{"compound": "orthorhombic AsGaMg2N4", "space_group": "Pmn21", "method": "r²SCAN", "E_form [eV/atom]": -0.64}
{"compound": "rhombohedral Nb3O6Zr", "space_group": "R-3", "method": "r²SCAN", "E_form [eV/atom]": -2.88}
{"compound": "monoclinic AlNaP3Sr2", "space_group": "C2/m", "method": "r2SCAN+rVV10", "E_form [eV/atom]": -1.07}
{"compound": "Li2BaMg(PO4)2", "space_group": "P-3", "method": "r²SCAN", "E_form [eV/atom]": -2.86}
{"compound": "SrMg2N2", "space_group": "P-3m1", "method": "HSE06", "E_form [eV/atom]": -0.71}
{"compound": "orthorhombic CuIn2Mg", "space_group": "Cmcm", "method": "r2SCAN+rVV10", "E_form [eV/atom]": -0.09}
{"compound": "tetragonal As2Cd", "space_group": "I4122", "method": "r2SCAN+D4", "E_form [eV/atom]": -0.14, "expt.": "formation enthalpy -18 kJ/mol, or -0.0622 eV/atom"}
{"compound": "Sc6In2N", "space_group": "Fm-3m", "method": "r²SCAN", "E_form [eV/atom]": -0.83}
{"compound": "orthorhombic In4NiSr", "space_group": "Cmcm", "method": "r²SCAN", "E_form [eV/atom]": -0.40}
{"compound": "hexagonal GdInMg", "space_group": "P-62m", "method": "r²SCAN", "E_form [eV/atom]": -0.49}
{"compound": "CeRh2Si", "space_group": "Cmcm", "method": "r²SCAN", "E_form [eV/atom]": -1.06}
{"compound": "tetragonal Cu2MgSe4Si", "space_group": "I-42m", "method": "HSE06", "E_form [eV/atom]": -0.69}
{"compound": "alpha-Ga4GeO8", "method": "r2SCANh", "E_form [eV/atom]": -2.05}
{"compound": "monoclinic O6RuSr2Ta", "space_group": "P21/c", "method": "r²SCAN", "E_form [eV/atom]": -2.75}
{"compound": "orthorhombic ordered ZrSn0.5Si1.5", "space_group": "Pmmn", "method": "r²SCAN", "E_form [eV/atom]": -0.47}
{"compound": "rhombohedral LiO6TaTe", "space_group": "R3", "method": "r²SCAN", "E_form [eV/atom]": -2.08}